formula	symmetry	method	remark	result
GdTlNa2O4	Fmmm	r2SCAN	the crystal is unstable	O2 release energy 2.77 eV per molecule
Al4PtRh2	P4/mmm	PBE	-	mean atomic volume 15.3 Å³/atom
IrRuHf2	Fm-3m	r2SCAN	-	mass per unit volume 15.73 g/cm³; E_hull (compound itself excluded from the hull) 62 meV/atom; E_coh 7.43 eV/atom; density of states at the Fermi level 0.53 per eV per atom
DyAu4In	F-43m	PBE	-	mean atomic volume 20.7 Å³/atom